Calculated properties

hydroxylated α-Al₂O₃(0001) surface with 15.3 bridging OH groups per nm², surface Al atom (bonded to 5 O; 1.3 Å below the adsorbate-free surface's top heavy atom) beside the adsorbed product of the step OH* + CF3COOH → O2CCF3* + H2O, surface coverage 0.73 nm⁻²; r2SCAN+rVV10 (remark: the product may have lower forms); distance from Al to its nearest bonded O neighbour 1.83 Å; maximum Al–O bond length 1.89 Å